(001)-oriented polar orthorhombic ZrO2 (space group Pca2_1) between short-circuited (110)-oriented tungsten electrodes, 8 cation planes thick, bcc W strained to fit the film, abrupt single-domain model, polarization counted from cubic fluorite, with 1/2 N added for each outermost cation at its top interface, polarized toward the top interface, at the interface that the polarization points toward; r2SCAN+rVV10 (remark: not checked against measurements; the film reconstructed here); height of the film's outermost O atom relative to its last cation plane: 1.29 Å
a shorted capacitor of wurtzite Al0.67Sc0.33N (0001) between Ti-ended TiN(111) electrodes, 8 cation planes thick, ordered alloy with zigzag chains of the rarer cation, rock-salt TiN strained to fit the film, abrupt single-domain model, with 1/3 N removed and 1/3 O added for each outermost cation at its top interface, polarized toward the top interface, at the interface that the polarization points toward; r2SCAN+rVV10 (remark: not checked against measurements; the electrode is strained by up to 5.6%); height of the film's outermost O atom relative to its last cation plane: -0.69 Å